First-principles data

Within r²SCAN, an extra Ir atom in amorphous Nb2O5 (charge +1, mean over cells) (remark: a learned potential made the glass) is found to have a q_Bader(Ir) at the starting point of migration of 0.77 e, a net spin moment at the initial site of the migration path of 0.0 Bohr magnetons, a NN distance of Ir (initial state, IS, of the migration path) of 2.01 Å and a strain energy of the amorphous host at the initial state of the hop of 2.53 eV. Vacancy-mediated migration of Ir in cubic Mo3Si [Pm-3n] (replacing molybdenum, with a molybdenum-site vacancy as its partner) was studied in r²SCAN, where its net Bader charge of the Ir atom in the transition state equals -1.20 e, its Ir magnetic moment at the saddle point equals 0 Bohr magnetons, its V_rel (saddle point) equals -3.0 Å3, its d_min(Ir-Si) at the TS equals 2.47 Å and its d_min(Ir-Mo) at the TS equals 2.58 Å. Vacancy-mediated migration of Ir in trigonal NV2 [P-31m] (replacing vanadium, with a vanadium-site vacancy as its partner) was studied in r²SCAN, where its net Bader charge of the Ir atom in the transition state equals -0.54 e, its Ir magnetic moment at the saddle point equals 0.03 Bohr magnetons, its V_rel (saddle point) equals 2.1 Å3, its d_min(Ir-N) at the TS equals 2.02 Å and its d_min(Ir-V) at the TS equals 2.63 Å. A surface Ir atom (bonded to 9 Ir, and to C of the adsorbate; level with the adsorbate-free surface's top heavy atom; one of 4 alike) beside the adsorbed product of the step CCTBA → CO* + C11H10Co2O5* (CCTBA dissociates at its Co-C bond) on clean (111) surface of iridium (adsorbed at an areal density of 0.98/nm²) was studied in r2SCAN on r2SCAN+rVV10 geometries (remark: the product may have lower forms), where its Bader atomic charge q(Ir) in the electronic ground state equals 0.03 e, its Bader atomic charge q(Ir) in the core-hole final state, hole charge counted equals -0.13 e and its peak-to-peak variation of the initial-state iridium 4f7/2 shift among like atoms equals 0.27 eV. Within r²SCAN, interstitially incorporated Ir in amorphous Y2Si2O7 (charge state +2, averaged over the lowest-energy site in each cell) (remark: a learned potential made the glass) is found to have a Bader effective charge of Ir, positive for electron loss of 0.93 e and a total magnetisation of 1 Bohr magnetons. Cleavage fracture on a (111) plane decorated with Ir_Rh substitutional defects in cubic Rh [Fm-3m] (iridium sheet concentration 4.0/nm², equivalent to 1 in every 4 primitive planar cells, neutral supercell, to be split at an interlayer distance of 2.19 Å, Ir in the still intact crystal) was studied in r²SCAN, where its QTAIM atomic charge q(Ir) equals -0.15 e and its minimum Ir-Rh distance equals 2.687 Å. interstitially incorporated Ir in amorphous Si4O5N2 (charge state +2, averaged over the lowest-energy site in each cell) was studied in r²SCAN (remark: a learned potential made the glass), where its Bader effective charge of Ir, positive for electron loss equals 0.61 e and its total magnetisation equals 1 Bohr magnetons. interstitially incorporated Ir in amorphous In2O3 (charge state -1, averaged over the lowest-energy site in each cell) was studied in r²SCAN (remark: a learned potential made the glass), where its Bader effective charge of Ir, positive for electron loss equals 0.47 e and its total magnetisation equals 0.0 Bohr magnetons.